compound  space group  system  method  remark  E_vac − E_VBM [eV]  experiment
monoclinic AlGa2PAs2(0 1 0) surface  Cm  t_film = 4.0 Å  PBEsol  -  5.5  -
low cristobalite (SiO2)  -  (0 0 1)-oriented surface, t_film = 12.0 Å  r2SCAN  -  8.2  SiO2 (amorphous): ionisation energy = 9.4 eV
cubic SnCs2Cl6(1 1 1) surface  Fm-3m  t_film = 11.5 Å  LDA  -  7.0  -
K4SeTe  R-3m  (11-20) surface, 8.3 Å film  PBEsol+D3(BJ)  -  3.8  -
SnHf3Se2S6  -  V(Se)^{0} center in a sheet, 36-atom simulation cell  PBEsol  -  6.0  -
rhombohedral Sb2Se2Te  R3m  freestanding sheet, layer number N = 1  rev-vdW-DF2  doubtful  5.7  -
metacinnabar (HgS)  -  (1 1 0)-oriented surface, t_film = 4.2 Å  LAK  -  5.8  HgS (phase not stated): ionisation energy = 5.9 eV (photoelectric threshold)
trigonal MgBrI  P3m1  freestanding sheet, 2 monolayers  LDA  -  6.3  -
4H-SiC(10-10) surface  -  d_slab = 8.0 Å, hydrogen termination  HSE06  -  5.7  -
InGa2N3  Imm2  (010) surface, 5.0 Å film  PBE  -  5.8  -
Ga2Al3P2As3  Cm  (010) surface, 5.9 Å film  PBE+D3  -  5.4  -
BiGa  -  film with its surfaces parallel to the (110) planes, ~9 Å thick, outermost Bi replaced by Sb  HSEsol  -  4.8  -
ordered HfNI0.5Br0.5  -  freestanding sheet  revPBE  doubtful  5.3  -
wurtzite-derived MgGeN2(0 1 0) surface  -  t_film = 16.6 Å  LDA  -  5.8  -
rhombohedral As2Se3  R-3m  freestanding sheet, 2 monolayers  PBE+D3(BJ)  -  5.1  -
ferroelectric NaNO2(1 1 0) surface  -  t_film = 14.8 Å  PBE+D3(BJ)  -  5.7  -